DFT results

With DFT-r2SCAN, we obtain for Sr3IrIn3 (C2/m) a closest Ir–In contact distance of 2.71 angstrom, a smallest indium–indium separation d_min of 3.07 angstrom, a closest Sr–Ir contact distance of 3.20 angstrom and a closest Sr–In contact distance of 3.39 angstrom.